r2SCAN predicts that trigonal NiCrSb2 (space group P-3m1, trigonal) has an unscreened free-electron (Drude) plasma energy of 3.70 eV, a lowest of the three principal unscreened plasma energies of 2.79 eV, a lowest plasmon excitation energy of 16.57 eV, a quasi-static Q_LSPR (−ε1/ε2) at 633 nm of 0.09, an opaque-surface solar absorptance α_sol of 43 % and a visible light transmittance of a 10 nm film of 27 %.

r²SCAN+U predicts that triclinic SrZnMnP2O8 (space group P-1, triclinic) has an electron effective mass m* of 0.52 m_0.